DFT results

Rb₃TlCu₂F₉ (space group #164) | r²SCAN | density of states at the Fermi energy including spin-orbit interaction 0.13 per eV per atom
WMnP (space group P21/m) | r²SCAN | density of states at the Fermi energy including spin-orbit interaction 0.60 per eV per atom | cohesive energy Ec including the spin-orbit interaction 5.01 eV per atom
Ba₃MgAu₃ (space group #12) | r²SCAN | density of states at the Fermi energy including spin-orbit interaction 0.68 per eV per atom
Pd12AgBi3 (space group P4/mmm) | r²SCAN | density of states at the Fermi energy including spin-orbit interaction 0.33 per eV per atom
TiCuSn (space group #194) | r²SCAN | density of states at the Fermi energy including spin-orbit interaction 0.36 per eV per atom
Ti₃Rh₂IrGa₃ (space group #189) | r²SCAN | density of states at the Fermi energy including spin-orbit interaction 0.39 per eV per atom
CdSb₂ (space group #164) | r2SCAN+rVV10 | density of states at the Fermi energy including spin-orbit interaction 0.41 per eV per atom
UFe5Sn (space group Pnma) | r²SCAN | density of states at the Fermi energy including spin-orbit interaction 0.73 per eV per atom
Ti4Au2In5 (space group P2/m) | r²SCAN | density of states at the Fermi energy including spin-orbit interaction 0.44 per eV per atom
LiNiNpS₃ (space group #11) | r²SCAN | density of states at the Fermi energy including spin-orbit interaction 0.39 per eV per atom
La₃Au₄Zn₇ (space group #12) | r²SCAN | density of states at the Fermi energy including spin-orbit interaction 0.48 per eV per atom
La2NiPd4Sb3 (space group P-4m2) | r²SCAN | density of states at the Fermi energy including spin-orbit interaction 0.57 per eV per atom
Cs₂CuAmCl₆ (space group #225) | r2SCAN+rVV10 | density of states at the Fermi energy including spin-orbit interaction 0.37 per eV per atom
Ba₂Zn₄InSn₃ (space group #115) | r²SCAN | density of states at the Fermi energy including spin-orbit interaction 0.26 per eV per atom
MnNi7Sb2As2 (space group I4/mmm) | r²SCAN | density of states at the Fermi energy including spin-orbit interaction 0.48 per eV per atom
BaMg₁₂Au₆ (space group #166) | r²SCAN | density of states at the Fermi energy including spin-orbit interaction 0.37 per eV per atom
La₆SnSe₅ (space group #12) | r2SCAN+rVV10 | density of states at the Fermi energy including spin-orbit interaction 0.47 per eV per atom
LaSc₂Au₄Zn (space group #166) | r²SCAN | density of states at the Fermi energy including spin-orbit interaction 0.57 per eV per atom
Ni₃Pt₁₂Cu (space group #123) | r²SCAN | density of states at the Fermi energy including spin-orbit interaction 1.13 per eV per atom | cohesive energy Ec including the spin-orbit interaction 5.05 eV per atom
NaPbIn₂I₆ (space group #146) | r2SCAN+rVV10 | density of states at the Fermi energy including spin-orbit interaction 0.33 per eV per atom
Ge₃AsTe₄ (space group #44) | r2SCAN+rVV10 | density of states at the Fermi energy including spin-orbit interaction 0.32 per eV per atom
CuInUTe₃ (space group #63) | r2SCAN+rVV10 | density of states at the Fermi energy including spin-orbit interaction 0.39 per eV per atom
BiSb4S8 (space group F-43m) | r2SCAN+rVV10 | density of states at the Fermi energy including spin-orbit interaction 0.72 per eV per atom
MgIr₃B (space group #189) | r²SCAN | density of states at the Fermi energy including spin-orbit interaction 0.55 per eV per atom | cohesive energy Ec including the spin-orbit interaction 5.80 eV per atom
La₂Ir₄Ge₃As (space group #115) | r²SCAN | density of states at the Fermi energy including spin-orbit interaction 0.37 per eV per atom
Hf₂C (space group #164) | r²SCAN | density of states at the Fermi energy including spin-orbit interaction 0.60 per eV per atom | cohesive energy Ec including the spin-orbit interaction 7.28 eV per atom
WFeRuZn (space group #216) | r²SCAN | density of states at the Fermi energy including spin-orbit interaction 0.56 per eV per atom | cohesive energy Ec including the spin-orbit interaction 4.89 eV per atom
TaVWMo (space group F-43m) | r²SCAN | density of states at the Fermi energy including spin-orbit interaction 0.86 per eV per atom
La₂Pd₃Au (space group #69) | r²SCAN | density of states at the Fermi energy including spin-orbit interaction 0.48 per eV per atom
CsNpZrTe₅ (space group #51) | r2SCAN+rVV10 | density of states at the Fermi energy including spin-orbit interaction 0.44 per eV per atom
BaAu2GaGe (space group P4/nmm) | r²SCAN | density of states at the Fermi energy including spin-orbit interaction 0.47 per eV per atom
Ba₃AuSi₂ (space group #14) | r²SCAN | density of states at the Fermi energy including spin-orbit interaction 0.50 per eV per atom